First-principles data

formula; system; theory; remark; result
atomic F adsorbed on α-cristobalite SiO2(101) with 4.9 single silanols per nm²; 0.61 adsorbates per nm²; r²SCAN+rVV10; "at best metastable, as a reacted form is lower in r2SCAN+rVV10; a bond of the surface opens"; "deformation energy of the surface 6.08 eV; interaction energy of the deformed adsorbate and surface -7.23 eV; nonlocal dispersion term of the adsorption energy -0.06 eV; zero-point energy change on adsorption 0.07 eV; highest harmonic wavenumber of the adsorbate 910 cm-1"
AlCl3 adsorbed on amorphous HfO2 with 6.7 F per nm²; coverage 0.84 per nm², intact; r²SCAN+rVV10; "one small patch, and a learned potential made the glass; the surface is metastable, as it has a lower form"; "deformation energy of the surface 0.99 eV; deformation energy of the adsorbate 0.50 eV; interaction energy of the deformed adsorbate and surface -3.83 eV; nonlocal dispersion term of the adsorption energy -0.41 eV; zero-point energy change on adsorption 0.04 eV; highest harmonic wavenumber of the adsorbate 667 cm-1"
acetone adsorbed on hydroxylated α-Al2O3(0001), with 15.3 bridging OH per nm²; molecularly adsorbed at 0.73 per nm²; r²SCAN+rVV10; -; "deformation energy of the surface 0.08 eV; deformation energy of the adsorbate 0.01 eV; interaction energy of the deformed adsorbate and surface -0.73 eV; nonlocal dispersion term of the adsorption energy -0.27 eV"